Simulation summary

We ran PBEsol on Na2AlH5 [P4/mmm] and found that its average electron effective mass is 0.43 mₑ. When Mg3YTe4 [Cmmm, orthorhombic] (biaxially strained by +1% in the (001) plane) is calculated with PBEsol, the mean density of states in a window of roughly ±0.2 eV centred on EF is 0.368 states/eV per atom, the strain energy Es is 1.338 meV/atom and the average of the two in-plane principal stresses (tension taken as positive) is 0.906 GPa. We ran vdW-DF-cx on Mg2HgZnSe4 [R3m] and found that its ΔEf is -0.8 eV/atom. When PdCu4 [C2/m] is calculated with SevenNet-l3i5 (machine-learned potential), the lowest zone-centre optic mode frequency (negative when imaginary) is 108.3 cm-1. When thortveitite-type magnesium pyroarsenate is calculated with r²SCAN+rVV10, the theoretical VBM–CBM gap is 4.2 eV. When Nb2W4C3N3 [P3m1, trigonal] is calculated with r2SCAN, the elastic constant C33 is 819.5 GPa, the elastic constant C44 is 210.3 GPa, the Poisson's ratio (Voigt–Reuss–Hill average) is 0.241, the polycrystalline longitudinal sound velocity is 7.145 km/s, the polycrystalline transverse sound velocity is 4.172 km/s and the θD from elastic constants is 627.1 K. When Hf3Ti3CoSeS [P-6] (-0.8% biaxial strain in the (0001) plane) is calculated with r²SCAN+SOC, the mean density of states in a window of roughly ±0.2 eV centred on EF is 0.564 states/eV per atom, the strain energy Es is 1.151 meV/atom and the average of the two in-plane principal stresses (tension taken as positive) is -2.027 GPa. When TaMo2B2 [P4/mbm, tetragonal] (biaxially strained by +1.6% in the (001) plane) is calculated with HISS, the mean density of states in a window of roughly ±0.2 eV centred on EF is 0.380 states/eV per atom and the average of the two in-plane principal stresses (tension taken as positive) is 10.79 GPa. When BaCaPH [P6_3mc, hexagonal] is calculated with HSE06, the average electron effective mass is 1.03 mₑ. We ran PBEsol+D3 on Hg5ZnS3Se3 [P3m1, trigonal] and found that its ΔEf is -0.4 eV/atom. We ran LDA on CoRuCuAl2 [P4mm, tetragonal] (applied [001]–[100] shear of +1.8%) and found that its mean density of states in a window of roughly ±0.2 eV centred on EF is 0.711 states/eV per atom. We ran r2SCAN on La4CuPdSn8 [Cm, monoclinic] and found that its ΔEf is -0.7 eV/atom.